Task: estimate the HSE06 hybrid DFT result for Mg₈Al₈O₇N₈S in P1.
Answer: calculated bandgap 4.29 eV

Task: estimate the HSE06 hybrid DFT result for Mg₄RuIn₈Sn₃As₁₆ in I-4m2.
Answer: calculated bandgap 1.07 eV

Q: What does HSE06 hybrid DFT give for Ho₃Al₅O₁₂ garnet (remark: 4f levels left out)?
A: The calculated bandgap is 6.36 eV.

Task: estimate the DD-RSH-CAM with spin-orbit coupling result for SbB₃O₆ in C2.
Answer: calculated bandgap 6.71 eV

Q: What does evGW0 give for beta-aluminium titanate in Cmcm?
A: The calculated bandgap is 6.33 eV.

Q: What does HSE06 hybrid DFT give for Cs₃LaI₆ in P4₂/m?
A: The calculated bandgap is 4.30 eV.

Task: estimate the HSE06 hybrid DFT result for Ag₁₆Sn₇MoSe₁₆S₈ in Pm.
Answer: calculated bandgap 0.57 eV

Q: What does HSE06 hybrid DFT give for chalcopyrite BeSiP₂?
A: The calculated bandgap is 1.87 eV.

Task: estimate the r2SCAN+rVV10 result for SrIn₂O₄ (strontium indium oxide) in Pnma.
Answer: calculated bandgap 2.61 eV
In experiments on it, the band gap is 3.6 eV (tunnel structure).

Q: What does HSE06 hybrid DFT give for HfZr₂SnO₈ in P2?
A: The calculated bandgap is 5.27 eV.

Task: estimate the r2SCANh result for rocksalt germanium monoselenide.
Answer: calculated bandgap 0.17 eV
Measurements on GeSe (orthorhombic, Pnma) find a band gap of 1.16 eV.

Q: What does r2SCAN meta-GGA give for AuCd5 in P-62m (no spin)?
A: The calculated bandgap is 0.00 eV.

Q: What does HSE06 hybrid DFT give for Y₆UO₁₂ in R-3?
A: The calculated bandgap is 3.76 eV.

Q: What does r2SCAN meta-GGA give for Dy₃Rh₂Ga₉ in Immm (remark: 4f levels left out)?
A: The calculated bandgap is 0.00 eV.

Q: What does G0W0 with spin-orbit coupling give for WTe₄O₅F₂₀ in P-1?
A: The calculated bandgap is 6.85 eV.

Q: What does GGA-PBEsol give for Zr₈Ge₇MoO₃₂ in I-4?
A: The calculated bandgap is 0.88 eV.